DFT results

| Crystal | Symmetry | Case | Functional | Remark | Result |
|---|---|---|---|---|---|
| post-perovskite CaIrO3 | - | - | SevenNet-l3i5 (machine-learned potential) | - | formation energy per atom -1.67 eV per atom |
| ordered Ba0.25Sr0.75FCl | I4mm | - | PBE | - | longitudinal acoustic velocity (polycrystalline average) 4.235 km/s; transverse elastic wave velocity in the polycrystal 2.254 km/s; Debye temperature derived from elastic moduli 270.0 K |
| HfZr2N3 | Immm | (010) surface, 6.8 Å film | r2SCAN | - | density of electronic states g(E) within roughly 0.2 eV on either side of the Fermi level 0.325 states/eV per atom |
| Zn2GeO4 | I-42d | (110)-oriented surface, d_slab = 5.0 Å | PBE | doubtful: it includes the strain energy of another functional's geometry | surface formation energy 0.68 J m⁻² |
| ordered HgAl1.5In0.5Se4 | C2 | - | PET-OMAD-S (machine-learned potential) | - | incompressibility 33 GPa |
| CaZn3O4 | Amm2 | (010) surface, 11.8 Å film | WC | - | ionization energy 5.31 eV |
| ScAlN2 | - | (11-20) film, about 9 Å thick ({110} on the underlying cubic axes), with In for the outermost Al | PBE | - | ionization energy 3.73 eV |
| PbSnBr6 | R3 | sheet, 1-layer | PBE+D3(BJ) | - | cleavage energy 0.19 J m⁻² |